Simulation summary

compound  space group  system  theory  static ε$_{r}$
orthorhombic SnSi$_{5}$C$_{6}$  #21  -  PBEsol  11.2
monoclinic Mg$_{5}$CaSe$_{6}$  #12  -1% biaxial strain parallel to (100)  r²SCAN  16.5
Pb3TeO4I2  Amm2  -  PBEsol  30.4
monoclinic Mg$_{4}$BaO$_{5}$  #12  -  PBEsol  15.2